Relaxed structures from a DFT study of interstitial O near the interface of amorphous HfO2 on amorphous In2O3

They can include metastable forms and reference structures, such as a clean host or a free molecule. Learned potentials proposed many of the starting structures, and made any amorphous part.

A periodic cell (Hf40In52O159), relaxed in r2SCAN:
251
Lattice="11 0 0 0 11 0 0 0 26.2338" pbc="T T T"
O 10.894 9.503 0.015
Hf 5.4 5.643 0.091
Hf 7.711 8.176 0.225
O 5.861 9.513 0.237
O 9.524 7.183 0.287
O 0.008 4.6 0.387
In 9.853 0.259 0.633
O 1.06 0.849 0.561
O 3.734 6.589 0.579
In 1.739 5.761 0.734
O 7.746 0.89 0.783
O 2.717 3.691 0.999
O 2.783 9.687 1.124
O 6.432 4.383 1.315
In 5.735 0.396 1.377
In 0.761 2.925 1.387
In 4.351 8.365 1.506
O 3.764 1.256 1.558
O 6.395 7.271 1.638
O 8.664 9.368 1.681
O 9.921 2.017 1.891
In 10.682 8.379 1.922
In 7.923 2.882 2.021
O 5.292 4.774 2.188
O 1.456 7.34 2.186
In 2.103 0.157 2.45
O 6.039 2.075 2.667
In 4.059 3.006 2.73
O 0.995 4.812 2.88
O 0.165 10.249 3.09
O 8.206 4.708 3.24
O 5.602 10.183 3.193
O 1.409 2.002 3.276
In 7.493 9.258 3.354
In 6.471 6.052 3.461
O 4.249 7.518 3.473
In 10.149 5.397 3.66
In 2.348 6.486 3.85
O 9.974 7.506 3.765
In 10.284 1.447 3.91
O 8.235 1.977 4.047
O 3.457 4.533 4.183
O 7.146 7.661 4.524
O 2.662 10.579 4.506
In 6.304 0.989 4.564
O 4.295 2.018 4.671
O 10.404 3.447 4.742
In 1.535 3.64 4.678
In 4.219 9.078 4.905
O 7.851 10.478 4.978
In 0.775 9.625 5.061
O 2.216 8.083 5.34
In 8.231 3.661 5.375
O 6.347 5.091 5.41
O 1.219 5.618 5.571
O 10.706 0.503 5.701
O 9.213 5.525 5.718
In 8.931 7.554 5.687
In 4.765 3.756 5.812
In 3.175 0.893 6.154
O 6.667 2.45 6.187
O 5.082 10.722 6.168
O 1.812 2.583 6.452
O 10.346 8.927 6.488
O 4.596 7.949 6.688
In 8.982 10.595 6.677
In 2.595 6.756 7.03
In 10.719 4.944 7.053
In 5.989 6.361 7.181
O 7.559 7.918 7.218
O 4.143 5.222 7.25
O 9.64 3.101 7.441
O 4.202 2.366 7.466
In 0.309 1.614 7.553
O 1.867 10.91 7.617
In 5.999 1.403 7.858
In 5.724 9.353 7.913
O 1.55 5.042 8.14
O 7.391 10.8 8.085
O 10.074 6.493 8.325
O 10.113 0.117 8.413
In 2.952 3.629 8.548
O 7.269 5.16 8.6
O 1.683 7.72 8.615
In 0.354 9.289 8.597
O 4.697 10.979 9.008
In 8.256 7.174 9.105
O 5.924 7.646 9.132
In 8.687 3.487 9.335
O 1.503 2.175 9.373
In 2.651 0.351 9.614
O 6.624 2.388 9.601
In 0.691 6.077 9.73
O 9.549 8.87 9.709
O 10.436 4.37 9.98
In 8.61 10.811 10.008
O 4.036 4.187 10.19
In 6.028 4.483 10.182
O 1.334 9.996 10.46
O 9.325 1.805 10.638
O 6.667 10.001 10.837
In 5.577 0.816 10.865
In 0.348 2.892 11.091
O 7.912 7.309 11.199
In 5.668 7.998 11.184
O 7.829 4.259 11.298
O 3.561 7.425 11.258
O 3.599 1.119 11.352
O 1.659 4.74 11.529
O 0.454 7.162 11.463
O 5.729 5.891 11.741
In 9.682 8.272 11.826
In 1.994 8.605 11.868
In 3.649 5.412 11.968
O 9.03 10.289 12.071
In 8.282 2.587 12.432
O 6.731 1.19 12.503
O 0.962 1.596 12.737
In 7.672 5.854 12.741
O 10.23 3.68 12.873
In 3.044 2.228 13.049
In 0.223 5.51 12.952
O 4.456 3.693 13.115
O 5.831 8.675 13.2
In 7.194 10.255 13.226
In 10.509 0.003 13.309
O 0.21 9.052 13.303
O 9.502 6.785 13.411
O 3.122 9.067 13.56
O 9.278 1.567 14.014
O 7.214 3.495 14.169
O 1.606 3.932 14.222
O 3.981 6.083 14.162
O 3.654 1.004 14.609
Hf 0.13 2.657 14.606
O 6.716 6.026 14.573
O 0.788 6.437 14.744
Hf 4.529 8.091 14.725
O 8.737 9.276 14.681
Hf 5.404 4.321 14.799
In 2.251 10.419 14.844
O 6.904 0.354 15.144
O 0.511 0.542 15.133
Hf 10.45 8.033 15.129
Hf 2.437 5.508 15.524
Hf 7.949 2.21 15.611
O 9.696 3.647 15.647
O 1.214 8.815 15.738
O 3.601 3.855 15.922
O 6.179 8.422 15.853
O 3.876 9.748 16.089
Hf 4.936 0.62 16.195
O 5.912 2.605 16.252
O 9.248 6.541 16.27
O 3.358 7.177 16.341
Hf 7.163 6.833 16.436
Hf 8.087 10.071 16.479
O 9.147 0.828 16.581
O 0.9 2.443 16.601
O 5.713 5.359 16.702
O 10.06 9.376 16.892
Hf 9.413 4.745 17.289
Hf 0.104 0.746 17.387
O 1.751 5.058 17.371
Hf 2.291 8.509 17.406
O 8.056 3.234 17.468
O 6.259 10.712 17.475
O 3.675 1.166 17.626
Hf 2.582 3.115 17.635
O 7.839 8.36 17.765
O 1.55 10.405 17.866
Hf 6.258 3.986 17.993
O 7.662 5.616 18.241
O 0.674 7.483 18.154
O 4.416 3.439 18.536
O 10.624 4.443 18.786
Hf 9.921 8.606 18.795
O 8.491 10.366 18.804
O 1.51 1.653 18.945
O 10.096 1.538 19.018
Hf 6.579 9.655 19.115
O 3.178 9.013 19.237
Hf 2.937 0.133 19.372
Hf 1.228 5.815 19.376
O 5.848 7.818 19.422
O 2.145 3.874 19.62
O 3.172 6.253 19.586
O 9.104 7.144 19.881
O 4.977 10.707 19.896
Hf 0.256 2.907 20.115
O 6.153 4.46 20.073
Hf 7.169 6.383 20.21
O 10.525 9.859 20.233
Hf 8.953 0.581 20.402
Hf 4.106 3.642 20.499
O 7.217 1.773 20.562
Hf 4.045 7.635 20.561
O 0.562 7.386 20.692
O 3.677 1.681 20.775
O 7.199 10.218 21.039
O 0.311 4.891 21.178
O 1.951 10.716 21.209
O 9.599 2.467 21.313
O 8.447 5.119 21.3
Hf 5.644 0.748 21.523
O 5.501 6.607 21.582
Hf 0.872 9.072 21.743
Hf 7.477 3.455 21.808
Hf 9.926 6.516 21.834
O 3.215 4.708 21.941
O 7.836 7.598 21.949
O 1.099 2.429 21.974
O 5.396 2.834 22.122
O 2.817 7.997 22.114
O 9.354 0.089 22.335
O 10.037 8.512 22.647
O 4.274 10.901 22.718
Hf 2.499 1.042 22.807
Hf 8.058 9.547 22.869
Hf 1.34 4.424 23.006
O 6.521 4.733 23.213
Hf 10.254 1.739 23.258
O 0.587 6.403 23.266
Hf 6.635 6.75 23.393
O 6.798 0.269 23.477
O 8.236 2.676 23.451
Hf 4.475 4.376 23.554
O 6.184 8.777 23.634
O 0.846 0.55 23.811
O 3.005 2.808 23.776
O 1.178 8.989 23.847
O 9.117 6.289 23.87
O 10.777 3.607 23.984
Hf 2.654 7.286 24.091
O 4.71 6.361 24.202
O 2.555 5.224 24.427
Hf 5.067 10.282 24.527
Hf 10.476 7.867 24.699
O 8.584 9.002 24.797
O 3.171 0.43 24.864
O 3.55 8.915 24.925
O 9.381 0.992 24.969
Hf 7.495 1.728 25.086
In 9.459 4.747 25.268
O 4.919 3.888 25.448
O 6.961 6.571 25.446
O 5.527 1.135 25.554
O 1.264 7.333 25.632
Hf 1.804 10.099 25.552
In 3.562 2.259 25.852
O 8.101 3.431 26.081

A periodic cell (Hf40In52O159), relaxed in r2SCAN:
251
Lattice="11 0 0 0 11 0 0 0 26.2338" pbc="T T T"
O 10.894 9.503 0.014
Hf 5.4 5.643 0.091
Hf 7.711 8.177 0.225
O 5.861 9.514 0.237
O 9.524 7.183 0.286
O 0.009 4.6 0.387
In 9.853 0.26 0.632
O 1.06 0.849 0.561
O 3.735 6.59 0.579
In 1.739 5.762 0.732
O 7.746 0.89 0.783
O 2.717 3.691 0.999
O 2.783 9.686 1.124
O 6.433 4.383 1.315
In 5.735 0.396 1.377
In 0.761 2.925 1.387
In 4.352 8.366 1.506
O 3.764 1.256 1.557
O 6.396 7.271 1.638
O 8.665 9.368 1.681
O 9.921 2.017 1.89
In 10.682 8.379 1.922
In 7.923 2.881 2.02
O 5.291 4.774 2.187
O 1.456 7.339 2.186
In 2.103 0.157 2.449
O 6.038 2.075 2.667
In 4.059 3.005 2.729
O 0.994 4.811 2.88
O 0.165 10.249 3.09
O 8.206 4.708 3.24
O 5.601 10.182 3.192
O 1.409 2.001 3.276
In 7.493 9.257 3.353
In 6.471 6.052 3.461
O 4.248 7.517 3.473
In 10.15 5.396 3.661
In 2.347 6.485 3.849
O 9.973 7.506 3.764
In 10.284 1.446 3.91
O 8.235 1.977 4.047
O 3.457 4.532 4.183
O 7.146 7.66 4.525
O 2.661 10.578 4.505
In 6.304 0.989 4.563
O 4.295 2.018 4.67
O 10.404 3.446 4.741
In 1.535 3.64 4.678
In 4.218 9.077 4.905
O 7.851 10.477 4.977
In 0.775 9.624 5.06
O 2.216 8.082 5.339
In 8.231 3.66 5.375
O 6.347 5.091 5.41
O 1.218 5.618 5.57
O 10.706 0.502 5.701
O 9.212 5.524 5.718
In 8.931 7.553 5.686
In 4.765 3.755 5.812
In 3.175 0.892 6.154
O 6.667 2.45 6.186
O 5.082 10.721 6.167
O 1.812 2.583 6.452
O 10.345 8.926 6.487
O 4.596 7.949 6.688
In 8.982 10.595 6.676
In 2.594 6.755 7.03
In 10.719 4.944 7.053
In 5.989 6.361 7.181
O 7.559 7.917 7.218
O 4.143 5.221 7.25
O 9.64 3.1 7.44
O 4.202 2.365 7.465
In 0.309 1.613 7.552
O 1.867 10.909 7.616
In 5.999 1.402 7.857
In 5.724 9.352 7.913
O 1.549 5.042 8.14
O 7.391 10.8 8.084
O 10.074 6.493 8.324
O 10.113 0.116 8.413
In 2.952 3.628 8.548
O 7.269 5.16 8.6
O 1.683 7.72 8.615
In 0.354 9.288 8.597
O 4.697 10.978 9.008
In 8.256 7.173 9.105
O 5.924 7.645 9.132
In 8.686 3.486 9.334
O 1.502 2.175 9.372
In 2.651 0.351 9.613
O 6.624 2.388 9.6
In 0.691 6.077 9.729
O 9.548 8.87 9.709
O 10.436 4.369 9.979
In 8.609 10.811 10.007
O 4.036 4.187 10.19
In 6.027 4.483 10.182
O 1.333 9.995 10.46
O 9.325 1.805 10.637
O 6.667 10 10.836
In 5.577 0.816 10.864
In 0.347 2.892 11.09
O 7.911 7.308 11.199
In 5.667 7.998 11.183
O 7.829 4.259 11.297
O 3.561 7.425 11.258
O 3.599 1.118 11.351
O 1.659 4.74 11.528
O 0.454 7.162 11.462
O 5.729 5.89 11.741
In 9.681 8.272 11.825
In 1.994 8.605 11.868
In 3.648 5.412 11.968
O 9.03 10.289 12.071
In 8.281 2.587 12.431
O 6.73 1.19 12.502
O 0.962 1.597 12.736
In 7.672 5.853 12.741
O 10.229 3.681 12.873
In 3.044 2.228 13.048
In 0.222 5.51 12.952
O 4.456 3.693 13.114
O 5.83 8.675 13.199
In 7.194 10.255 13.226
In 10.509 0.004 13.308
O 0.21 9.052 13.302
O 9.501 6.786 13.41
O 3.122 9.067 13.56
O 9.278 1.568 14.014
O 7.214 3.495 14.168
O 1.605 3.933 14.222
O 3.981 6.083 14.161
O 3.654 1.005 14.609
Hf 0.13 2.658 14.605
O 6.716 6.027 14.573
O 0.788 6.437 14.743
Hf 4.528 8.092 14.725
O 8.736 9.277 14.68
Hf 5.403 4.322 14.799
In 2.25 10.419 14.844
O 6.904 0.354 15.144
O 0.511 0.543 15.132
Hf 10.449 8.034 15.128
Hf 2.437 5.508 15.523
Hf 7.949 2.21 15.61
O 9.695 3.648 15.647
O 1.214 8.815 15.738
O 3.601 3.855 15.922
O 6.178 8.423 15.852
O 3.875 9.748 16.089
Hf 4.936 0.621 16.194
O 5.912 2.605 16.251
O 9.248 6.542 16.27
O 3.357 7.177 16.341
Hf 7.162 6.834 16.436
Hf 8.087 10.071 16.478
O 9.147 0.829 16.581
O 0.9 2.444 16.601
O 5.712 5.359 16.701
O 10.059 9.376 16.892
Hf 9.412 4.746 17.288
Hf 0.103 0.747 17.386
O 1.751 5.059 17.37
Hf 2.291 8.509 17.405
O 8.056 3.234 17.467
O 6.259 10.713 17.474
O 3.675 1.167 17.625
Hf 2.581 3.116 17.634
O 7.838 8.361 17.765
O 1.549 10.406 17.865
Hf 6.257 3.987 17.992
O 7.662 5.616 18.24
O 0.673 7.483 18.153
O 4.415 3.439 18.535
O 10.624 4.444 18.785
Hf 9.921 8.607 18.794
O 8.491 10.367 18.803
O 1.51 1.654 18.945
O 10.096 1.539 19.018
Hf 6.579 9.656 19.114
O 3.177 9.014 19.237
Hf 2.936 0.134 19.371
Hf 1.228 5.815 19.375
O 5.848 7.819 19.421
O 2.144 3.875 19.62
O 3.171 6.254 19.585
O 9.104 7.145 19.881
O 4.977 10.708 19.896
Hf 0.256 2.908 20.115
O 6.152 4.46 20.072
Hf 7.168 6.383 20.21
O 10.524 9.86 20.232
Hf 8.952 0.582 20.402
Hf 4.105 3.643 20.499
O 7.217 1.773 20.561
Hf 4.045 7.636 20.56
O 0.561 7.387 20.691
O 3.677 1.682 20.775
O 7.199 10.219 21.038
O 0.31 4.892 21.178
O 1.951 10.717 21.209
O 9.598 2.467 21.313
O 8.446 5.12 21.299
Hf 5.643 0.749 21.523
O 5.5 6.608 21.582
Hf 0.871 9.072 21.743
Hf 7.477 3.455 21.807
Hf 9.925 6.517 21.834
O 3.215 4.708 21.941
O 7.836 7.599 21.949
O 1.099 2.43 21.973
O 5.395 2.835 22.122
O 2.816 7.998 22.113
O 9.354 0.089 22.335
O 10.037 8.512 22.646
O 4.274 10.901 22.717
Hf 2.498 1.043 22.807
Hf 8.058 9.548 22.869
Hf 1.339 4.425 23.006
O 6.521 4.733 23.212
Hf 10.254 1.74 23.258
O 0.587 6.404 23.266
Hf 6.634 6.751 23.392
O 6.797 0.269 23.477
O 8.235 2.676 23.451
Hf 4.474 4.376 23.553
O 6.184 8.777 23.633
O 0.846 0.551 23.81
O 3.005 2.809 23.776
O 1.177 8.989 23.846
O 9.117 6.289 23.87
O 10.777 3.608 23.984
Hf 2.654 7.287 24.09
O 4.709 6.362 24.201
O 2.555 5.225 24.427
Hf 5.066 10.283 24.526
Hf 10.476 7.868 24.698
O 8.584 9.002 24.796
O 3.171 0.43 24.864
O 3.55 8.915 24.924
O 9.38 0.993 24.968
Hf 7.495 1.729 25.085
In 9.458 4.748 25.268
O 4.919 3.888 25.448
O 6.96 6.571 25.445
O 5.527 1.135 25.553
O 1.264 7.334 25.632
Hf 1.804 10.099 25.552
In 3.562 2.259 25.852
O 8.101 3.431 26.08

A periodic cell (Hf40In52O159), relaxed in r2SCAN:
251
Lattice="11 0 0 0 11 0 0 0 26.2338" pbc="T T T"
Hf 5.467 5.683 0.081
Hf 7.66 8.166 0.224
O 9.539 7.138 0.253
O 10.895 4.527 0.479
O 3.728 6.501 0.461
In 9.704 0.201 0.635
O 0.937 0.837 0.588
In 1.728 5.626 0.583
O 7.655 1.066 0.696
O 2.614 3.626 0.951
O 2.618 9.672 1.057
In 5.608 0.175 1.252
In 0.643 2.826 1.431
O 6.321 7.119 1.482
O 3.796 1.179 1.559
In 3.831 8.112 1.737
O 8.613 9.344 1.662
In 10.728 8.301 1.86
In 7.862 2.921 1.95
O 5.452 4.686 1.957
O 9.818 1.864 2.062
O 5.696 3.249 2.103
O 1.655 7.271 2.123
In 2.027 0.097 2.447
In 3.681 2.891 2.793
O 8.105 4.891 2.813
O 6.687 0.425 2.926
O 0.905 4.744 2.935
O 4.984 9.479 2.884
O 0.166 10.117 3.078
O 1.652 2.043 3.204
In 7.231 9.467 3.26
In 6.329 6.079 3.404
In 9.985 5.276 3.507
O 4.232 7.009 3.613
O 10.141 7.384 3.7
In 2.213 6.281 3.893
In 9.721 1.255 4.064
O 7.871 2.364 4.065
O 3.316 4.359 4.269
O 7.172 7.754 4.336
O 2.631 10.532 4.534
O 4.433 1.963 4.649
O 10.229 3.299 4.666
In 1.317 3.516 4.729
In 6.348 1.025 4.834
In 4.157 8.899 4.812
O 8.154 10.635 4.911
In 0.761 9.584 5.049
O 2.187 7.99 5.288
O 6.357 5.08 5.376
In 8.928 7.58 5.478
In 8.194 3.72 5.631
O 1.192 5.519 5.649
O 9.221 5.539 5.647
O 10.693 0.482 5.717
In 4.733 3.744 5.793
In 3.193 0.83 6.132
O 5.134 10.642 6.121
O 6.682 2.481 6.421
O 1.809 2.505 6.457
O 10.366 8.842 6.475
O 4.581 7.918 6.669
In 8.998 10.455 6.777
In 2.604 6.712 7.026
In 10.7 5.032 7.097
O 7.598 7.907 7.105
In 6.002 6.353 7.152
O 4.168 5.194 7.252
O 9.625 3.165 7.44
O 4.171 2.31 7.455
In 0.303 1.582 7.551
O 1.873 10.866 7.633
In 5.693 9.351 7.867
In 5.961 1.404 8.012
O 7.373 10.777 8.109
O 1.564 5.021 8.171
O 10.125 0.108 8.445
O 10.093 6.503 8.411
In 2.951 3.594 8.551
O 7.278 5.148 8.578
O 1.711 7.691 8.612
In 0.389 9.261 8.616
O 4.683 10.943 9.041
In 8.253 7.214 9.062
O 5.981 7.663 9.091
O 1.49 2.155 9.377
In 8.702 3.516 9.37
In 2.641 0.342 9.626
O 6.596 2.381 9.721
O 9.543 8.888 9.69
In 0.749 6.05 9.774
O 10.468 4.354 9.997
In 8.598 10.821 10.035
O 4.036 4.205 10.175
In 6.03 4.491 10.182
O 1.337 9.978 10.472
O 9.312 1.815 10.64
O 6.657 10.011 10.865
In 5.543 0.8 10.961
In 0.35 2.868 11.108
O 7.918 7.32 11.175
O 3.574 7.442 11.241
In 5.681 8.013 11.163
O 7.839 4.279 11.304
O 3.566 1.141 11.371
O 1.673 4.747 11.544
O 0.469 7.166 11.475
O 5.735 5.909 11.721
In 9.692 8.271 11.81
In 2.006 8.606 11.891
In 3.661 5.427 11.968
O 9.038 10.284 12.073
In 8.274 2.599 12.443
O 6.748 1.177 12.551
In 7.669 5.883 12.737
O 0.953 1.586 12.75
O 10.233 3.681 12.878
In 0.218 5.51 12.961
In 3.022 2.27 13.081
O 4.474 3.704 13.104
O 5.843 8.663 13.194
O 0.218 9.048 13.304
In 7.212 10.238 13.257
O 9.501 6.797 13.403
In 10.49 10.987 13.351
O 3.143 9.087 13.561
O 9.279 1.575 14.02
O 7.221 3.506 14.175
O 1.62 3.919 14.216
O 3.978 6.095 14.15
O 3.662 1.02 14.61
Hf 0.128 2.657 14.614
O 6.707 6.042 14.566
Hf 4.54 8.099 14.726
O 8.759 9.308 14.676
Hf 5.411 4.329 14.801
O 0.786 6.429 14.752
In 2.261 10.436 14.845
O 0.516 0.55 15.146
Hf 10.46 8.04 15.136
O 6.912 0.359 15.161
Hf 2.447 5.516 15.526
Hf 7.951 2.214 15.619
O 9.697 3.656 15.647
O 1.228 8.825 15.726
O 6.196 8.443 15.84
O 3.608 3.863 15.917
O 3.884 9.758 16.09
Hf 4.941 0.631 16.202
O 5.914 2.614 16.252
O 9.243 6.547 16.257
O 3.368 7.185 16.337
Hf 7.167 6.846 16.436
Hf 8.095 10.083 16.494
O 9.159 0.84 16.585
O 0.906 2.458 16.601
O 5.716 5.368 16.697
O 10.065 9.367 16.884
Hf 9.411 4.755 17.288
Hf 0.111 0.769 17.401
O 1.764 5.066 17.369
Hf 2.301 8.526 17.401
O 8.058 3.24 17.47
O 6.265 10.733 17.483
O 3.676 1.18 17.628
Hf 2.586 3.125 17.645
O 7.84 8.369 17.762
O 1.55 10.42 17.865
Hf 6.257 3.994 17.992
O 0.684 7.49 18.126
O 7.663 5.624 18.228
O 4.414 3.459 18.539
O 10.631 4.454 18.776
Hf 9.939 8.619 18.797
O 8.506 10.377 18.792
O 1.51 1.673 18.946
O 10.096 1.564 19.024
Hf 6.584 9.672 19.118
O 3.171 9.034 19.233
Hf 2.939 0.151 19.385
Hf 1.232 5.83 19.366
O 5.843 7.839 19.397
O 2.147 3.892 19.628
O 3.171 6.271 19.579
O 9.111 7.152 19.854
O 4.976 10.714 19.903
Hf 0.254 2.928 20.125
O 6.156 4.47 20.063
Hf 7.169 6.4 20.187
O 10.528 9.886 20.229
Hf 8.956 0.596 20.406
O 7.219 1.793 20.549
Hf 4.105 3.67 20.509
Hf 4.042 7.659 20.552
O 0.558 7.411 20.652
O 3.672 1.711 20.764
O 7.219 10.243 21.018
O 0.307 4.905 21.168
O 1.937 10.744 21.212
O 9.594 2.486 21.321
O 8.451 5.13 21.26
Hf 5.649 0.768 21.529
O 5.492 6.613 21.534
Hf 0.873 9.081 21.733
Hf 7.48 3.478 21.786
Hf 9.929 6.526 21.809
O 7.84 7.6 21.915
O 1.093 2.464 21.991
O 3.222 4.732 21.968
O 5.398 2.842 22.124
O 2.815 8.022 22.105
O 9.35 0.119 22.346
O 10.033 8.523 22.608
O 4.248 10.939 22.694
Hf 2.483 1.068 22.818
Hf 8.057 9.564 22.855
Hf 1.33 4.441 23.014
O 6.5 4.761 23.164
O 0.637 6.433 23.215
Hf 10.223 1.785 23.287
Hf 6.6 6.782 23.339
O 6.788 0.309 23.439
O 8.24 2.76 23.462
O 6.135 8.805 23.489
Hf 4.481 4.373 23.576
O 0.812 0.579 23.825
O 3.027 2.82 23.785
O 9.172 6.279 23.826
O 1.152 8.995 23.838
O 10.771 3.655 24.018
Hf 2.636 7.293 24.085
O 4.687 6.372 24.165
O 2.525 5.212 24.484
Hf 5.038 10.248 24.48
Hf 10.45 7.862 24.672
O 8.556 8.949 24.748
O 3.125 0.45 24.857
O 3.51 8.929 24.907
O 9.318 1.074 24.991
Hf 7.398 1.807 25.052
In 9.385 4.802 25.311
O 7.005 6.555 25.346
O 5.46 1.121 25.496
O 5.003 3.89 25.479
Hf 1.721 10.154 25.504
O 1.224 7.292 25.624
In 3.607 2.263 25.862
O 7.872 3.616 26.099
O 6.071 9.538 26.225
O 10.825 9.491 26.211

A periodic cell (Hf40In52O159), relaxed in r2SCAN:
251
Lattice="11 0 0 0 11 0 0 0 26.2338" pbc="T T T"
O 10.872 9.504 0.008
O 5.908 9.429 0.075
Hf 7.685 8.128 0.201
Hf 5.463 5.565 0.267
O 9.529 7.172 0.277
O 10.933 4.565 0.444
O 3.782 6.542 0.487
In 9.763 0.205 0.62
O 1.058 0.842 0.557
O 7.679 0.905 0.705
In 1.737 5.724 0.654
O 2.675 3.697 0.969
O 2.844 9.719 1.082
In 5.603 0.171 1.214
In 0.743 2.874 1.365
O 3.804 1.319 1.584
O 6.395 7.204 1.591
In 4.267 8.251 1.598
O 8.606 9.349 1.674
O 9.891 1.944 1.907
In 10.697 8.349 1.894
In 8.034 2.951 1.978
O 5.414 4.699 2.05
O 1.539 7.344 2.11
In 2.121 0.159 2.436
O 6.109 2.45 2.568
In 4.057 3.128 2.696
O 6.229 1.043 2.924
O 0.999 4.825 2.891
O 8.2 4.81 2.964
O 5.298 9.677 2.952
O 0.18 10.215 3.054
O 1.37 1.982 3.264
In 7.33 9.234 3.285
In 6.344 5.963 3.438
O 4.239 7.24 3.53
In 10.097 5.361 3.581
In 2.276 6.427 3.833
O 10.095 7.478 3.762
In 10.244 1.453 3.938
O 8.211 2.076 4.19
O 3.437 4.469 4.224
O 7.162 7.578 4.427
O 2.655 10.559 4.491
O 4.409 2.009 4.698
O 10.403 3.461 4.717
In 1.517 3.613 4.672
In 4.185 8.977 4.834
In 6.402 0.968 4.955
In 0.755 9.587 5.014
O 7.84 10.374 4.959
O 2.205 8.061 5.303
O 6.388 5.016 5.414
In 8.273 3.651 5.564
O 1.266 5.594 5.607
In 8.916 7.561 5.588
O 10.667 0.473 5.696
O 9.222 5.532 5.675
In 4.76 3.73 5.845
In 3.183 0.867 6.119
O 5.071 10.64 6.15
O 1.807 2.534 6.422
O 6.71 2.469 6.434
O 10.347 8.89 6.47
O 4.597 7.906 6.66
In 8.98 10.527 6.689
In 10.748 4.998 7.033
In 2.625 6.74 7.016
In 6.015 6.337 7.16
O 7.572 7.898 7.168
O 4.174 5.197 7.269
O 9.651 3.152 7.436
In 0.311 1.599 7.54
O 4.166 2.313 7.503
O 1.866 10.898 7.616
In 5.706 9.337 7.884
In 5.956 1.416 8.049
O 7.37 10.793 8.069
O 1.567 5.029 8.152
O 10.083 6.479 8.349
O 10.104 0.119 8.404
In 2.955 3.618 8.579
O 7.283 5.142 8.607
O 1.694 7.709 8.59
In 0.375 9.287 8.581
In 8.264 7.193 9.083
O 5.955 7.649 9.113
O 4.688 10.933 9.057
O 1.489 2.17 9.371
In 8.715 3.534 9.356
In 2.645 0.355 9.614
In 0.719 6.075 9.734
O 9.554 8.882 9.685
O 6.599 2.382 9.751
O 10.463 4.38 10.018
In 8.607 10.822 10.008
O 4.045 4.216 10.196
In 6.04 4.491 10.211
O 1.336 9.988 10.45
O 9.319 1.824 10.625
O 6.676 10.014 10.85
In 5.541 0.79 10.978
In 0.354 2.881 11.106
O 7.926 7.321 11.185
O 3.575 7.443 11.245
In 5.683 8.013 11.171
O 7.852 4.285 11.316
O 3.563 1.149 11.369
O 1.679 4.741 11.544
O 0.472 7.166 11.459
O 5.741 5.913 11.746
In 9.701 8.281 11.805
In 2.006 8.615 11.87
In 3.66 5.434 11.976
O 9.048 10.295 12.059
In 8.279 2.594 12.434
O 6.75 1.175 12.561
O 0.953 1.591 12.745
In 7.681 5.883 12.748
O 10.236 3.685 12.884
In 0.224 5.515 12.945
In 3.021 2.278 13.081
O 4.478 3.706 13.11
O 5.844 8.676 13.195
O 0.222 9.053 13.295
In 7.228 10.238 13.253
In 10.502 10.996 13.335
O 9.511 6.806 13.404
O 3.14 9.086 13.553
O 9.28 1.574 14.017
O 7.222 3.504 14.174
O 1.627 3.914 14.217
O 3.982 6.097 14.156
O 3.663 1.021 14.606
Hf 0.128 2.66 14.612
O 6.719 6.037 14.577
O 0.789 6.427 14.745
Hf 4.538 8.104 14.724
O 8.76 9.307 14.674
Hf 5.415 4.329 14.802
In 2.26 10.436 14.835
O 0.517 0.551 15.142
Hf 10.458 8.036 15.128
O 6.914 0.359 15.162
Hf 2.446 5.514 15.524
Hf 7.951 2.214 15.614
O 9.697 3.654 15.649
O 1.224 8.825 15.72
O 6.192 8.438 15.844
O 3.609 3.864 15.923
O 3.882 9.758 16.082
Hf 4.942 0.63 16.195
O 5.914 2.613 16.252
O 9.243 6.546 16.262
O 3.364 7.186 16.336
Hf 7.163 6.843 16.446
Hf 8.098 10.084 16.49
O 9.159 0.84 16.585
O 0.904 2.458 16.603
O 5.713 5.366 16.704
O 10.065 9.369 16.887
Hf 9.409 4.752 17.288
Hf 0.11 0.767 17.396
O 1.758 5.066 17.369
Hf 2.291 8.521 17.394
O 8.056 3.237 17.47
O 6.262 10.724 17.479
O 3.676 1.177 17.624
Hf 2.586 3.127 17.644
O 7.848 8.37 17.76
O 1.546 10.417 17.863
Hf 6.257 3.991 17.996
O 0.677 7.488 18.131
O 7.663 5.62 18.239
O 4.414 3.451 18.545
O 10.626 4.453 18.781
Hf 9.929 8.612 18.798
O 8.499 10.378 18.794
O 1.51 1.67 18.945
O 10.096 1.555 19.028
Hf 6.584 9.663 19.112
O 3.18 9.034 19.214
Hf 2.939 0.148 19.37
Hf 1.226 5.825 19.369
O 5.847 7.827 19.382
O 2.145 3.889 19.628
O 3.165 6.27 19.575
O 9.087 7.167 19.881
O 4.979 10.713 19.895
Hf 0.253 2.922 20.123
O 6.155 4.455 20.075
Hf 7.16 6.388 20.209
O 10.516 9.88 20.234
Hf 8.959 0.584 20.409
Hf 4.108 3.659 20.515
Hf 4.042 7.66 20.534
O 7.222 1.781 20.565
O 0.536 7.402 20.656
O 3.675 1.698 20.766
O 7.212 10.222 21.027
O 0.304 4.897 21.176
O 1.934 10.735 21.2
O 9.595 2.471 21.329
O 8.453 5.112 21.274
Hf 5.646 0.762 21.52
O 5.493 6.62 21.52
Hf 0.864 9.079 21.732
Hf 7.474 3.465 21.808
Hf 9.919 6.514 21.822
O 1.099 2.452 21.981
O 3.216 4.712 21.969
O 7.827 7.564 21.962
O 5.392 2.83 22.132
O 2.797 8.029 22.072
O 9.343 0.1 22.354
O 10.022 8.507 22.623
O 4.251 10.91 22.681
Hf 2.481 1.051 22.803
Hf 8.056 9.537 22.852
Hf 1.336 4.427 23.013
O 6.486 4.753 23.181
O 0.638 6.427 23.22
Hf 10.238 1.76 23.274
Hf 6.542 6.767 23.375
O 6.791 0.296 23.462
O 8.234 2.75 23.49
O 6.15 8.8 23.532
Hf 4.463 4.381 23.598
O 0.822 0.567 23.808
O 3.007 2.81 23.793
O 1.145 9.004 23.83
O 9.185 6.271 23.876
O 10.78 3.625 24.01
O 4.617 6.399 24.041
Hf 2.631 7.276 24.043
O 2.519 5.204 24.485
Hf 5.029 10.249 24.464
Hf 10.464 7.858 24.68
O 3.139 0.428 24.84
O 8.564 8.977 24.772
O 3.508 8.916 24.87
O 9.355 1.079 24.998
Hf 7.425 1.754 25.08
In 9.407 4.731 25.281
O 6.92 6.521 25.414
O 5.464 1.105 25.508
O 4.984 3.877 25.5
Hf 1.786 10.098 25.535
O 1.25 7.333 25.614
In 3.552 2.252 25.852
O 7.893 3.563 26.135
